{"compound": "underdense amorphous InGaZnO4 of density 4.75 g/cm³", "system": "O atom (bonded to 1 In and 2 Ga; 2.02 Å from the defect) at an O vacancy (charge +2; the missing O was bonded to 1 In and 2 Ga; nearest metals In at 2.0 Å, Ga at 2.7 Å, Ga at 3.0 Å, Ga at 3.2 Å and Ga at 3.7 Å)", "method": "r2SCAN meta-GGA", "remark": "such values missed their lab check; a learned potential made the glass; includes a lasting rearrangement of the glass", "nuclear quadrupole coupling constant C_Q of ¹⁷O [MHz]": 5.73, "η_Q": 0.39}